Computed values

* Zr₆AuSn (Pm3̄), Cd(Sn) defect, on 1 of 4 sublattice sites: HSE06 hybrid DFT density of electronic states g(E) within roughly 0.4 eV on either side of the Fermi level 0.665 states/eV per atom